Task: estimate the rev-vdW-DF2 result for a 2D sheet of PbHgTe2.
Answer: EA 4.93 eV

Task: estimate the RPBE result for a sheet of WSeTe (two layers, turned 180°, Se over a hollow) (remark: doubtful).
Answer: EA 3.00 eV

Task: estimate the rev-vdW-DF2 result for a 2D sheet of tungsten(IV) selenide (parallel-stacked bilayer, Se on top of Se).
Answer: EA 3.84 eV

Task: estimate the HSE06@PBE result for a 2D sheet of Sb2SeTe2 (remark: doubtful).
Answer: EA 4.34 eV

Task: estimate the PBE+D3(BJ) result for a sheet of InGaSeTe (two layers, turned 180°, Se over a hollow) (remark: doubtful).
Answer: EA 3.77 eV

Q: What does hybrid DFT (HSE06) give for a sheet of MoS2 (two layers, turned 180°, S over S)?
A: The EA is 4.01 eV.

Task: estimate the PBE+D3(BJ) result for a sheet of Bi2Te3 (two layers, parallel, Te over a deeper Te).
Answer: EA 4.40 eV

Task: estimate the PBE+D3(BJ) result for a 2D sheet of Zn2PBr (2L, θ = 180°, Br atop P) (remark: doubtful).
Answer: EA 4.12 eV

Task: estimate the DFT (LDA) result for a 2D sheet of molybdenum(IV) telluride (parallel-stacked bilayer, Te on top of Te).
Answer: EA 4.03 eV

Task: estimate the DFT (LDA) result for a 2D sheet of tungsten(IV) sulfide.
Answer: EA 3.95 eV

Task: estimate the PBEsol+D3(BJ) result for a 2D sheet of ordered In0.5Ga0.5Se (parallel bilayer, Se-on-In stacking) (remark: doubtful).
Answer: EA 4.63 eV

Q: What does DFT (LDA) give for a sheet of Al2SeS?
A: The EA is 4.02 eV.

Task: estimate the RPBE result for a 2D sheet of Ge2SbBiSe5 (parallel-stacked bilayer, Se on top of Se) (remark: doubtful).
Answer: EA 4.28 eV

Task: estimate the rVV10 result for a sheet of BiSbSe2Te (two layers, turned 180°, Se over Se).
Answer: EA 5.03 eV

Q: What does TPSS give for a 2D sheet of tungsten(IV) telluride (2L, θ = 180°, Te atop W)?
A: The EA is 3.63 eV.

Q: What does vdW-DF-cx give for a 2D sheet of ordered In0.5Ga0.5Te (double layer, interlayer rotation 180°, Te–Te eclipsed across the interface) (remark: doubtful)?
A: The EA is 3.84 eV.

Task: estimate the r2SCAN+rVV10 result for a 2D sheet of stannic sulfide (parallel-stacked bilayer, S on top of S).
Answer: EA 5.27 eV

Task: estimate the PBE+D3(BJ) result for a 2D sheet of indium(II) sulfide.
Answer: EA 4.50 eV

Q: What does DFT (LDA) give for a 2D sheet of ordered GaTe0.5Se0.5 (parallel bilayer, Te-on-Ga stacking) (remark: doubtful)?
A: The EA is 4.80 eV.

Q: What does HSE03 give for a 2D sheet of cadmium dichloride (parallel bilayer, Cl-on-Cd stacking)?
A: The EA is 3.85 eV.

Q: What does DFT (PBE) give for a 2D sheet of hafnium(IV) selenide (parallel-stacked bilayer with Se directly above non-interfacial Se)?
A: The EA is 5.00 eV.

Q: What does hybrid DFT (HSE06) give for a sheet of ZrS2 (two layers, parallel, S over a deeper S)?
A: The EA is 5.23 eV.

Task: estimate the r2SCAN+D4 result for a sheet of BiSbSTe2 (two layers, turned 180°, Te over Sb) (remark: doubtful).
Answer: EA 4.26 eV

Task: estimate the DFT (LDA) result for a 2D sheet of BiSbTe3.
Answer: EA 4.57 eV